1. AuSn2Sb [R-3m], +1% biaxial strain in the (0001) plane: HSE06 theoretical band-gap energy 0.00 eV
2. Hg4O2TeS [Cm]: PBEsol theoretical band-gap energy 0.00 eV
3. Au2AgZn [Cmmm]: HSE06 theoretical band-gap energy 0.00 eV
4. TiRu4Pt [F-43m]: HSE06 theoretical band-gap energy 0.00 eV
5. Pd2CuAl3 [P-3m1]: LDA theoretical band-gap energy 0.00 eV
6. RbB2NbO6 [R-3], at the lattice parameters of KB2NbO6: GW (G₀W₀@HSE06) theoretical band-gap energy 5.08 eV
7. RbO2Cl [Cmcm], +3.6% shear, axes [001] and [100]: PBE0 theoretical band-gap energy 4.98 eV
8. HfNb2C2 [Immm]: HSEsol+SOC theoretical band-gap energy 0.00 eV
9. CdHg5S4Te2 [P3m1], +2% uniaxial strain parallel to [11-20]: HSE06 theoretical band-gap energy 0.00 eV
10. NiSn [P213]: HSE06 theoretical band-gap energy 0.00 eV
11. Cd2Zn2Se3Te [C2]: PBEsol theoretical band-gap energy 0.71 eV
12. MnFeS2 [P-4m2]: HSE06 theoretical band-gap energy 0.00 eV
13. Mg2GeO4 (magnesium orthogermanate) [Fd-3m], (001) biaxial strain, ε = +1%: r²SCAN theoretical band-gap energy 4.03 eV [experimental value: Mg2GeO4 (spinel, Fd-3m): optical gap = 5.1 eV (film, spectroscopic ellipsometry)]
14. Ca4Cd4SiGe3 [I4mm]: HISS+SOC theoretical band-gap energy 0.00 eV
15. Cu2HgSnTe2Se2 [Fmm2]: HISS (remark: doubtful) theoretical band-gap energy 0.63 eV
16. Al2B3N5 [R3m]: GW (G₀W₀@PBEsol) theoretical band-gap energy 3.98 eV
17. Sc2In2AlN5 [R-3m]: PBE0 theoretical band-gap energy 3.36 eV
18. Zr2SSe2Te [Cm], -1% uniaxial strain parallel to [010]: HSE06+D3(BJ) theoretical band-gap energy 0.00 eV
19. Ag3Al [Pm-3m]: HSE06 theoretical band-gap energy 0.00 eV
20. Ca2Ti3O8 [C2/m], external pressure of 15 GPa: SCAN+rVV10 theoretical band-gap energy 3.34 eV
21. Ga2Al2P3Sb [Amm2]: PBEsol+D3(BJ) theoretical band-gap energy 0.15 eV
22. 4Hb-tantalum disulfide, under biaxial strain of -2.25% in the (11-20) plane, other dimensions fixed: HSE03 theoretical band-gap energy 0.00 eV
23. Al3GaSnAs2Se [Cm]: optB86b-vdW theoretical band-gap energy 0.74 eV
24. RbAgH3 [I4/mmm]: PBEsol theoretical band-gap energy 0.62 eV
25. Ga2PN [Pmc2_1]: GW (G₀W₀@r2SCAN) theoretical band-gap energy 1.15 eV
26. InScCu2O2Te2 [P4mm], external pressure of 10 GPa: LAK theoretical band-gap energy 0.00 eV
27. SrPb2Te3 [P-3m1]: HSE06 theoretical band-gap energy 1.71 eV
28. CdZn2S3 [I-4m2], (001) biaxial strain, ε = +1.5%: WC theoretical band-gap energy 1.46 eV
29. Zn2Ni3In [R-3m]: r2SCAN+rVV10 theoretical band-gap energy 0.00 eV
30. BSi2As [I-42d], (001) biaxial strain, ε = -0.75%: B3PW91 (remark: doubtful) theoretical band-gap energy 1.08 eV
31. AlGa3PAs2Sb [P1]: HSE06 theoretical band-gap energy 1.42 eV
32. zinc aluminate spinel, (001) biaxial strain, ε = -1.5%: HSE06 theoretical band-gap energy 6.09 eV